clean β-Si3N4(0001) slab, C atom (bonded to H and 2 C, and to Si of the surface) of intact adsorbed hexafluoroacetylacetone (enol), at a coverage of 0.67/nm² by r²SCAN ΔSCF on r²SCAN+rVV10 geometries (remark: not checked against measurements; the surface is metastable, as it has a lower form; at best metastable, as a reacted form is lower) → ΔBE(C 1s) vs. C bonded to H and 2 C in Hhfac(g) -1.01 eV, initial-state part of the C 1s shift (relative to C bonded to H and 2 C in gaseous Hhfac) 0.54 eV, final-state (screening) part of the C 1s shift (relative to C bonded to H and 2 C in gaseous Hhfac) -1.55 eV
OH/H-terminated Si(100)-(2×1) (one of each per dimer, all OH on the same side of the dimer row), C atom (in a molecule with no bond to the surface; bonded to N and 2 C; C-N 1.36 Å, C-C 1.39 to 1.41 Å) of intact adsorbed benzotriazole, at a coverage of 0.85/nm² by PBEsol ΔSCF on r²SCAN+rVV10 geometries (remark: not checked against measurements; the surface is metastable, as it has a lower form) → core-level C 1s binding-energy shift (relative to C bonded to N and 2 C in gaseous benzotriazole, 1.36, 1.39 and 1.41 Å from its heavy neighbours) -0.60 eV
O(2×1)/W(110) with threefold-hollow adsorption at θ_O = 0.5, C atom (in C5MoO5; bonded to O and Mo; one of 5 alike) of reacted Mo(CO)6 (split into C5MoO5 (on O) and CO (on W)), at a coverage of 0.88/nm² by RPBE ΔSCF on r²SCAN+rVV10 geometries (remark: not checked against measurements; other products may be lower) → C 1s core-level shift (work function of the adsorbate-free surface added) with respect to C bound to O and Mo in gaseous molybdenum hexacarbonyl -2.28 eV
bixbyite (Ia-3) In2O3 with a hydroxylated (111) face carrying bridging OH at an areal density of 3.4 nm⁻², C atom (in C5H7O2; bonded to H and 2 C) of reacted acetylacetone (enol) (split into C5H7O2 (on In) and H (on O)), at a coverage of 0.56/nm² by HSE06 ΔSCF on r²SCAN+rVV10 geometries (remark: not checked against measurements; other products may be lower) → shift in carbon 1s binding energy from that of carbon bonded to hydrogen and 2 carbon atoms in acetylacetone vapour -1.48 eV
pristine rhodium (111) substrate, C atom (in C2H4; bonded to 2 H and C, and to Rh of the surface; one of 2 alike) of the adsorbed product of the step Et* → CH2=CH2* + H* (earlier: Et is adsorbed alone), at a coverage of 1.01/nm² by PBEsol ΔSCF on r²SCAN+rVV10 geometries (remark: not checked against measurements; the product may have lower forms) → work-function-corrected C 1s BE shift (adsorbate-free surface Φ added) relative to C bonded to 3 H and C in gas-phase C2H6 -1.70 eV
pristine ruthenium (0001) substrate, C atom (in C14H17Ru; bonded to H, 2 C and Ru, and to 2 Ru of the surface) of the adsorbed product of the step Ru(EtCp)2 → C14H17Ru* + H* (Ru(EtCp)2 dissociates at a C-H bond of an ethyl's CH3), at a coverage of 0.99/nm² by PBEsol ΔSCF on r²SCAN+rVV10 geometries (remark: not checked against measurements; the product may have lower forms) → core-level C 1s binding-energy shift (relative to C bonded to H, 2 C and Ru in gaseous Ru(EtCp)2, the lower in binding energy of 2 such, after adding the adsorbate-free surface's work function) 0.76 eV
AlN(0001) with 75% NH2 and 25% NH3 on the top-layer Al sites, C atom (in CO2; bonded to 2 O, and to N of the surface) of reacted CO2 (turned into CH2NO2 (with NH2 from the slab, on Al)), at a coverage of 1.00/nm² by r²SCAN ΔSCF on r²SCAN+rVV10 geometries (remark: not checked against measurements; the slab has an unscreened polarization field; other products may be lower; less sure, as electrons probably drifted into a level that the hole pulls down) → C 1s binding energy shift relative to C bonded to 2 O in gas-phase CO2 -4.17 eV, final-state term of ΔBE(C 1s) vs. gas-phase CO2 (reference C bonded to 2 O) -2.71 eV
bare monoclinic HfO2(-111), C atom (bonded to 3 H and Pt, and to Hf of the surface) of intact adsorbed Pt(MeCp)Me3, coverage 0.76 per nm² by PBEsol ΔSCF on r²SCAN+rVV10 geometries (remark: not checked against measurements) → core-level C 1s binding-energy shift (relative to C bonded to 3 H and Pt in gaseous Pt(MeCp)Me3) 0.06 eV
α-cristobalite SiO2(101) slab carrying 4.9 NH2 per nm² of surface, C atom (in C4H10AlO; bonded to 3 H and Al) of the adsorbed product of the step N-H* + AlMe2(OiPr) → N-AlMe(OiPr)* + CH4, at a coverage of 0.61/nm² by PBEsol ΔSCF on r²SCAN+rVV10 geometries (remark: not checked against measurements; one of several forms of this termination; the surface is metastable, as it has a lower form; the product may have lower forms) → C 1s XPS chemical shift vs. gas-phase DMAI (its C bonded to 3 H and Al) -1.74 eV
amorphous Al2O3 with 7.2 OH groups/nm², C atom (bonded to 3 H and C) of intact adsorbed EtNH2, at a coverage of 0.90/nm² by r²SCAN ΔSCF on r²SCAN+rVV10 geometries (remark: not checked against measurements; one small patch, and a learned potential made the glass; the surface is metastable, as it has a lower form) → core-level C 1s binding-energy shift (relative to C bonded to 3 H and C in gaseous EtNH2) 0.45 eV, initial-state part of the C 1s shift (relative to C bonded to 3 H and C in gaseous EtNH2) 1.22 eV, final-state (screening) part of the C 1s shift (relative to C bonded to 3 H and C in gaseous EtNH2) -0.77 eV
bare Si0.5Ge0.5(100) in the p(2×2) buckled-dimer reconstruction, C atom (bonded to H and 2 C) of intact adsorbed acetylacetone (enol), at a coverage of 0.82/nm² by PBEsol ΔSCF on r²SCAN+rVV10 geometries (remark: not checked against measurements; one random arrangement of the alloy) → shift in carbon 1s binding energy from that of carbon bonded to hydrogen and 2 carbon atoms in acetylacetone vapour -1.24 eV
hydroxylated m-ZrO2(001) slab with 7.5 bridge-bonded OH per nm² of surface, C atom (in C7H11HfN; bonded to 3 H and N; one of 2 alike) of the adsorbed product of the step O-H* + O-Hf(C5H5)(NMe2)2* → (O)2Hf(C5H5)(NMe2)* + HNMe2 (earlier: HfCp(NMe2)3 binds at O-H and loses NMe2 as HNMe2), at a coverage of 0.93/nm² by HSE06 ΔSCF on r²SCAN+rVV10 geometries (remark: not checked against measurements; the product may have lower forms) → C 1s core-level shift relative to C bonded to 3 H and one N in gas-phase CpHf(NMe2)3 -0.38 eV
heterostructure of SiO2 on 4H-SiC with (1-100) substrate orientation, C atom (bonded to 1 C at 1.33 Å and 3 Si at 1.97 to 1.99 Å; bonded to the added C; 0.2 Å into the 4H-SiC from the interface) at interstitial C (charge 0; 1.0 Å into the amorphous SiO2 from the interface) in a stack by PBEsol ΔSCF on HSE06 geometries (remark: atoms' shifts narrowly missed their lab check; one small model of the interface; includes a wider rearrangement of the stack; atoms move off their sites) → defect-induced shift in the C 1s binding energy of the same atom 0.70 eV, initial-state contribution to the C 1s core-level shift relative to the same atom without the defect 0.49 eV, final-state contribution to the C 1s core-level shift relative to the same atom without the defect 0.21 eV
pristine cobalt (0001) substrate, C atom (bonded to H and 2 C; one of 2 alike) of intact adsorbed CoCp2, at a coverage of 1.19/nm² by RPBE ΔSCF on r²SCAN+rVV10 geometries (remark: not checked against measurements; partly dissociated, with a bond stretched by over 18%; at best metastable, as a reacted form is lower) → shift in C 1s core ionisation energy (binding energy plus adsorbate-free surface work function) relative to carbon attached to 4 H in CH4 gas -2.04 eV
bare Cu(111), C atom (in a molecule with no bond to the surface; bonded to H and 2 C; one of 2 alike) of intact adsorbed pyrrole, coverage 1.14 per nm² by PBEsol ΔSCF on r²SCAN+rVV10 geometries (remark: not checked against measurements; a charge-transfer final state, so the main line may lie higher) → core-level C 1s binding-energy shift (relative to C bonded to H and 2 C in gaseous pyrrole, after adding the adsorbate-free surface's work function) -0.48 eV
4H-SiC, fluorine atom occupying a carbon lattice site paired with a gallium atom occupying a silicon lattice site (F_C–Ga_Si), 4H polytype, charge 0, on the Si site with 4 C at 1.89 to 1.90 Å and the C site with 4 Si at 1.89 Å, atom: C with 3 Si at 1.85 to 1.87 Å and 1 Ga at 1.95 Å, 2.0 Å from the defect by PBEsol ΔSCF on r²SCAN geometries (remark: such values missed their lab check) → ΔE_B(C 1s) relative to the same site in the perfect lattice -0.17 eV, ΔE_B(C 1s) relative to the perfect-crystal C site average -0.19 eV
diamond (C), substitutional osmium atom (Os_C), charge 0, atom: C with 3 C at 1.51 Å and 1 Os at 1.83 Å, 1.8 Å from the defect by r²SCAN ΔSCF (remark: such values missed their lab check; one k-point can split like atoms by about 0.3 eV) → change in carbon 1s binding energy from its perfect-crystal value -1.15 eV, initial-state C 1s binding-energy shift with respect to the pristine crystal -0.95 eV, final-state relaxation contribution to the C 1s BE shift from the perfect-lattice value -0.20 eV
hydroxylated (010) face of beta-Ga2O3 bearing 5.8 terminal and 5.8 bridging OH groups per square nanometer, C atom (bonded to H and 2 O) of intact adsorbed HCOOH, at a coverage of 0.73/nm² by HSE06 ΔSCF on r²SCAN+rVV10 geometries (remark: not checked against measurements; partly dissociated, with a bond stretched by over 18%; at best metastable, as a reacted form is lower; less sure, as electrons probably drifted into a level that the hole pulls down) → C 1s CLS (ref. C bonded to H and 2 O in HCOOH gas) -1.23 eV
hydroxyl-terminated hexagonal La2O3(0001) with a surface OH density of 10.0 nm⁻², C atom (in C4H13N2OTi; bonded to 3 H and N; one of 4 alike) of the adsorbed product of the step O-Ti(NMe2)3* + H2O → O-Ti(NMe2)2(OH)* + HNMe2 (earlier: Ti(NMe2)4 binds at O-H and loses NMe2 as HNMe2), at a coverage of 0.83/nm² by PBEsol ΔSCF on r²SCAN+rVV10 geometries (remark: not checked against measurements; one of several forms of this termination; the surface is metastable, as it has a lower form; the product may have lower forms; a little less sure, as it converged slowly) → C 1s core-level shift referenced to C with 3 H neighbours and one N neighbour in Ti(NMe2)4 vapour, averaged over 8 such atoms -1.42 eV
bare RuAl(110), C atom (bonded to H and 2 C, and to Ru of the surface; one of 3 alike) of intact adsorbed Pt(MeCp)Me3, coverage 1.00 per nm² by PBEsol ΔSCF on r²SCAN+rVV10 geometries (remark: not checked against measurements; partly dissociated, with a bond stretched by over 18%; at best metastable, as a reacted form is lower) → core-level C 1s binding-energy shift (relative to C bonded to H, 2 C and Pt in gaseous Pt(MeCp)Me3, a mean over 3 such atoms, after adding the adsorbate-free surface's work function) -1.48 eV